Calculated properties

crystal  symmetry  system  functional  remark  result
BeCdSnPbAs4  I-4  -  MACE-MPA-0 (machine-learned potential)  -  compression modulus 55 GPa
rhombohedral Sc₄SiGe₃O₁₄  R3̄m  -  PBEsol  -  mh* (harmonic average over directions) 1.672 m_0; median optical transition energy 8.020 eV
rhombohedral GaAl₄AsSb₄(112̄0)  R3m  4.3 Å thin film  HISS  doubtful: it includes the strain energy of another functional's geometry  surface energy γ 0.53 J/m^2
monoclinic Pt₈PdAl₂(100)  C2/m  13.3 Å thin film  HISS  -  calculated bandgap 0.00 eV
monoclinic InGaAl₂O₆(100)  C2/c  8.0 Å thin film  r2SCAN+D3(BJ)-ATM  -  surface energy γ 0.59 J/m^2
trigonal Hf₂TiSe₆  P3̄1m  two-dimensional crystal, 2 monolayers  r2SCAN+rVV10  -  electron affinity χ 5.30 eV
cubic Rh₆Al₂B(111)  Fm3̄m  18.0 Å thin film  r2SCAN  -  DOS near EF (about ±0.2 eV) 0.668 states/eV per atom
ZrFeNiSi2  I-4m2  -  MACE-MPA-0 (machine-learned potential)  -  elastic stiffness constant C44 104.0 GPa; isotropic Poisson ratio (VRH) 0.275; polycrystalline longitudinal elastic wave velocity vl 6.710 km/s; vt (polycrystal) 3.740 km/s; θD from the mean sound velocity 516.6 K
rhombohedral Hf₂PtNiSi₂  R3m  Au_{Pt} defect, site fraction 1/4  HSE06  -  calculated largest Eg near the Fermi energy 0.980 eV; calculated E_LUMO − E_HOMO 0.000 eV
rhombohedral FeNi₆(101̄1)  R3̄  12.3 Å thin film  HSE06  -  DOS near EF (about ±0.2 eV) 0.169 states/eV per atom; spin polarisation near the Fermi level 22.13 %; largest on-site spin moment 3.411 μB
monoclinic Ba₂Si₃O₈(100)  P2₁/c  12.4 Å thin film  LDA  -  calculated minimum direct band gap 3.849 eV
trigonal Ti₃MoRh₂(101̄0)  P3̄m1  11.3 Å thin film  HSE06  -  calculated bandgap 0.00 eV
monoclinic BaSr₄O₅(010)  C2/m  7.3 Å thin film  HISS  -  electron affinity χ 0.88 eV
orthorhombic Y₂PdAuAl₄(010)  Amm2  6.5 Å thin film  r2SCAN+rVV10  -  workfunction 4.14 eV
orthorhombic Ti₃B₄  Immm  Br_{B} defect (3-fold site), Br doping level: 5%  PBEsol  -  DOS near EF (about ±0.4 eV) 0.324 states/eV per atom
tetragonal ScRh₂NiB  P4/mmm  neutral Rh_{Sc} defect, 30-atom simulation cell  r2SCAN  -  average nearest-neighbor outward relaxation at the defect site -0.024 Å; displacement d_max of the most displaced host atom 0.037 Å
rhombohedral Ga₃AlAs₃Sb(112̄0)  R3m  6.1 Å thin film  PBEsol  -  electron affinity χ 4.91 eV
tetragonal Nb₅S₄  I4/m  Te_{S} defect, site fraction 1/12  r2SCAN+SOC  -  DOS near EF (about ±0.4 eV) 0.484 states/eV per atom
rhombohedral NaZnSeH  R3̄m  neutral Vac_{Se} defect, 32-atom simulation cell  HSE06  -  calculated largest Eg near the Fermi energy 1.468 eV; calculated E_LUMO − E_HOMO 1.468 eV
orthorhombic CdZnSeTe  I2₁2₁2₁  neutral Teᵢ defect, relative to the pure elements, supercell of 32 atoms  r2SCAN+SOC  doubtful: it includes the strain energy of another functional's geometry  ΔEf 1.98 eV
tetragonal Ba₂ZnGa₄Si₃  P4̄m2  -  WC  -  DOS near EF (about ±0.4 eV) 0.291 states/eV per atom
tetragonal Ag₂CuSn  P4/mmm  neutral Cu_{Sn} defect, relative to the pure elements, supercell of 32 atoms  PBEsol  doubtful  ΔEf 0.37 eV
rhombohedral NaIrS₂  R3̄m  neutral Na_{Ir} defect, relative to the pure elements, supercell of 28 atoms  GAM  -  ΔEf -0.30 eV
hexagonal Hf₅Si₄  P6₃/mcm  As_{Si} defect (8-fold site), As doping level: 12.5%  r2SCAN  -  cell parameter a 8.121 Å; c 5.584 Å; doped-site bond distance d_avg, averaged over the 8 nearest neighbours 2.671 Å; lattice volume change on a per-atom basis 0.739 %